Simulation summary

The reaction HfCp2Me2 → Hf(C5H5)2Me* + Me* (HfCp2Me2 = bis(cyclopentadienyl)dimethylhafnium) at a full inhibitor layer of (dimethylamino)trimethylsilane (bound by SiMe3(NMe2) → SiC5H14N* + ½ H2; 2.0 per nm²) on W (110), bare (1.48 nm² periodic slab model) was studied in r2SCAN+rVV10 (remark: the inhibitors move aside, over an unknown barrier), where its reacting Hf···C separation at the transition state equals 3.14 Å and its reacting C···W separation at the transition state equals 3.30 Å.